(11-20) ScNbC2 surface in P63/mmc, 4.8 Å slab
functional: r2SCAN
electronic DOS in a window of about ±0.2 eV centered on the Fermi energy: 0.477 states/eV per atom

ordered Ge2.75Si0.25C in Pm, neutral interstitial Si (Si_i), vs. pure elements, 48 atoms/cell
functional: r2SCAN
remark: doubtful
energy of formation: 3.07 eV

AsTe2 in P21, P substituting for Te (site 2 of 4), 1 in 24
functional: r2SCAN+D3(BJ)
lattice parameter a: 4.405 Å
lattice parameter b: 11.26 Å
c-axis length: 7.585 Å
average bond length at the dopant site (2 nearest neighbors): 2.362 Å
ΔV_atom/V_atom: -1.969 %

(100) ZrMnPt2 surface in I-4m2, 7.8 Å slab
functional: PBEsol
electron work function: 4.35 eV

Co4NiSi10 in I4/mmm
functional: PBEsol
formation enthalpy: -0.57 eV per atom

Rh2Ni3 in Immm, (001) surface, 19.2 Å film
functional: SOGGA
remark: doubtful
electron work function: 4.76 eV

Sc3PdGa5 in P-62m, substitutional Pb impurity at the Ga site (Pb_Ga) (12-fold site), 6.67% Pb doping
functional: HSE06
electronic DOS in a window of about ±0.4 eV centered on the Fermi energy: 0.249 states/eV per atom

(110) Rb2KCoH6 surface in Fm-3m, 11.7 Å slab
functional: r2SCAN
ionization potential (IP): 2.84 eV

MgCd2Hg2Se5 in I-4m2
functional: r2SCAN
formation enthalpy: -0.69 eV per atom

Mo2VO6 in P42/mnm, neutral Mo-on-V antisite, 36-atom cell, from the pure elements
functional: PBEsol
remark: doubtful
energy of formation: 1.75 eV

BaSbSe2F in P21/c
functional: rVV10
G_H: 12.91 GPa
Young's modulus (Voigt–Reuss–Hill average): 33.41 GPa
Poisson's ratio (Hill): 0.294

Y2Ir3Rh in R-3m
functional: SCAN
electronic DOS in a window of about ±0.4 eV centered on the Fermi energy: 0.737 states/eV per atom

ordered Sn0.25Si0.75 in P3m1, substitutional Ge impurity at the Si site (Ge_Si) (site 3 of 9), 1 out of 27
functional: LDA
remark: doubtful: it includes the strain energy of another functional's geometry
energy of substitution: -0.06 eV

Ta4TiWMo10 in Cmmm
functional: EAM (force field)
V/N: 16.3 Å³ per atom

MgZn5SSe5 in Cm, neutral vacancy on the Zn sublattice (V_Zn) (site 1 of 5), periodic cell with 36 atoms
functional: HSE06
remark: doubtful
net spin magnetization integrated over the cell: 2 μB

TaW3S5Se3 in Pm, neutral S vacancy (site 5 of 5), 24-atom cell, from the pure elements
functional: LDA
remark: doubtful: it includes the strain energy of another functional's geometry
energy of formation: 3.79 eV